Simulation summary

[DFT-r2SCAN] RuSi in Pm-3m, cubic, Be_Si defect, chemical potentials bounded by the elemental phases or spontaneous vacancy formation, competing compounds not considered (remark: not checked against measurements; may not be converged with the cell's size): dissolution energy of Be from bulk Be (Ru-rich) = -0.80 eV, dissolution energy of Be from bulk Be (Si-rich) = -0.53 eV
[binary-encounter-Bethe (BEB) theory on G0W0 levels//ωB97X-D3(BJ)] gaseous Mg(SiMe3)Cl, name: chloro(trimethylsilyl)magnesium (remark: not checked against measurements): electron-impact ionisation rate coefficient for Maxwellian electrons at kT = 2 eV = 7.4e-16 m³/s, electron-impact ionisation rate coefficient for Maxwellian electrons at kT = 3 eV = 5.5e-15 m³/s, electron-impact ionisation rate coefficient for Maxwellian electrons at kT = 5 eV = 3.3e-14 m³/s, electron-impact ionisation rate coefficient for Maxwellian electrons at kT = 10 eV = 1.6e-13 m³/s
[PBEsol on r2SCAN geometries] an extra Mo atom in amorphous La2O3, charge +1, mean over cells (remark: not checked against measurements; a learned potential made the glass; a saddle is unconfirmed; a lower path may be missing): energy barrier to migrate 10 Å from the most stable site = 2.77 eV
[RPBE] single W adatom on the Ta_0.75Bi_0.25 top layer of Ta(110) (remark: the same calculation in r2SCAN+rVV10 missed its lab check on metal adatoms; the adatom is metastable, as it's lower once it enters or rearranges the surface; probably depends on the cell's size; the added element's arrangement is assumed): adsorption energy relative to the free atom (negative = bound) = -5.285 eV
[DFT-r2SCAN] amorphous gallium zinc oxide with an atomic Ga:Zn ratio of 1:5, O atom (bonded to 1 Ga and 3 Zn; 3.15 Å from the defect) at interstitial H (charge +1; as a hydroxyl; nearest metals Zn at 2.3 Å, Zn at 2.4 Å, Zn at 2.4 Å, Ga at 2.6 Å and Zn at 3.1 Å) (remark: not checked against measurements; a learned potential made the glass; includes a lasting rearrangement of the glass; without the cell's charged background, about 0.2 eV higher per unit of positive charge; with the core hole its sign may differ): ΔE_B(O 1s, initial state) with respect to the pristine-film O average = -0.08 eV, ΔE_B(O 1s, initial state) with respect to the same site in the defect-free cell = 0.03 eV
[DFT-r2SCAN] tetragonal TiBaO3 in P4mm, tetragonal, Br_O defect, Wyckoff 1b site, 2-fold coordinated by Ti, mean neighbour distance 2.05 Å (remark: the perfect host is probably unstable at 0 K): Q_Bader(Br), q = +1 = -0.63 e
[r2SCAN on HSE06 geometries] wurtzite GaN in P6_3mc, hexagonal, Ca_Ga-Be_Ga associate, charge -1, spin 1/2, about C1 symmetry, nucleus: Ca with 4 N at 2.20 to 2.25 Å, part of the defect, 2.25 Å from the atom with the most spin (remark: the isotropic part lacks core polarization): a_iso for calcium-43 = -18.5 MHz, anisotropic ⁴³Ca hyperfine constant b (A∥ = a + 2b) = -6.80 MHz
[rev-vdW-DF2] AlHCl(ads) → AlH(ads) + Cl(ads) on Al-terminated Ni2Al3(10-11): d(Al–Cl) at the transition state for the bond being cleaved = 2.76 angstrom, magnitude of the TS imaginary frequency with the slab atoms held fixed = 49 1/cm, net atomic Bader charges summed over the adsorbate in the transition state = -0.52 e, zero-point energy correction to the forward activation energy = -0.03 eV